DFT results

According to GGA-PBEsol, La₂InNiB₂N₂ in P4̄m2, tetragonal has an E_f of -0.85 eV atom⁻¹.

At the GGA-PBEsol level, IrPdMg₂ in Fm3̄m, cubic shows an E_f of -0.45 eV atom⁻¹.

According to HSE, ZnSiBi2 in I-42d has an E_f of 0.18 eV atom⁻¹.

At the RPA@r2SCAN level, TaRhAu2 in P4/mmm shows an E_f of 0.04 eV atom⁻¹.

At the GGA-PBEsol level, Fr₂AsOCl₄F in I4mm, tetragonal shows an E_f of -1.47 eV atom⁻¹.

At the GGA-PBEsol level, Li₄AuI₂Cl in P2/m, monoclinic shows an E_f of -1.13 eV atom⁻¹.

According to rMS-RPBEl, ZrSn2S3Se3 in P3m1 (remark: doubtful: it includes the strain energy of another functional's geometry) has an E_f of -0.67 eV atom⁻¹.

According to RPA@r2SCAN, Cu2IrAg in P4/mmm has an E_f of 0.13 eV atom⁻¹.

According to PET-MAD-S 1.6+D3(BJ) (machine-learned potential), Cd₃ZnSe₄ in R3m, rhombohedral has an E_f of -0.75 eV atom⁻¹.

At the r²SCAN level, Mg₃CdZn₂Se₆ in P1, triclinic shows an E_f of -1.13 eV atom⁻¹.

At the GGA-PBEsol level, ZrCu₃NiGa in R3m, rhombohedral shows an E_f of -0.28 eV atom⁻¹.

At the HSE level, BeZnSi₂Sb₄ in I4̄, tetragonal shows an E_f of -0.01 eV atom⁻¹.

According to GGA-PBEsol, Pb₂SrS₃ in P3̄m1, trigonal has an E_f of -1.10 eV atom⁻¹.

At the MACE-MPA-0+D3(BJ) (machine-learned potential) level, Hf₂PtS₄Se₂ in P3m1, trigonal shows an E_f of -1.21 eV atom⁻¹.

According to SevenNet-l3i5 (machine-learned potential), Zn2Sn2AsBi3 in C2 has an E_f of 0.01 eV atom⁻¹.

At the GGA-PBEsol level, In₅Ga₃As₈ in R3m, rhombohedral shows an E_f of -0.21 eV atom⁻¹.

At the r²SCAN level, RuCuIn in P4/nmm, tetragonal shows an E_f of 0.06 eV atom⁻¹.

According to MACE-MPA-0 (machine-learned potential), Heusler MnPd₂Ge in Fm3̄m, cubic has an E_f of -0.35 eV atom⁻¹.

According to GGA-PBEsol, CGe₂Pb₄Si in I4̄2m, tetragonal has an E_f of 0.68 eV atom⁻¹.

According to DFT-LDA, Cd₄HgS₃Te₂ in R3m, rhombohedral has an E_f of -0.43 eV atom⁻¹.

At the MACE-MPA-0 (machine-learned potential) level, Ag₃BiSe₄ in C2/m, monoclinic shows an E_f of -0.15 eV atom⁻¹.

According to r²SCAN, Ir₅Al₃ in Cmmm, orthorhombic has an E_f of -0.64 eV atom⁻¹.

At the optB88-vdW level, Zr₂SeS in Imma, orthorhombic (remark: doubtful: it includes the strain energy of another functional's geometry) shows an E_f of -1.44 eV atom⁻¹.

At the PET-MAD-S 1.6 (machine-learned potential) level, HfVAl2 in I4/mmm shows an E_f of -0.31 eV atom⁻¹.